We ran r2SCAN meta-GGA on CsSbF6 (space group R-3, rhombohedral) and found that its crystal density is 4.23 g/cm^3, its ΔE vs. competing phases is -99 meV/atom and its E_coh per atom is 3.86 eV/atom.